[r2SCAN+rVV10] α-cristobalite SiO2(101) with 4.9 single silanols per nm², reaction O-H* + Sb(OEt)3 → O-Sb(OEt)2* + EtOH (first ligand exchange), 1.63 nm² cell: d(H–O) at the TS (bond formed) = 1.09 Å, d(Sb–O) at the TS (bond formed) = 2.34 Å, d(O–H) at the TS (bond cleaved) = 1.36 Å, d(Sb–O) at the TS (bond cleaved) = 2.20 Å, lower bound on the magnitude of the imaginary frequency at the transition state = 271 cm⁻¹